formula, symmetry, theory, remark, energy of mixing from Pb4S3 and Pb4Se3 in the R-3m structure [meV/atom]
ordered Pb4Se1.5S1.5, C2/m, LDA, doubtful: it includes the strain energy of another functional's geometry, 1.579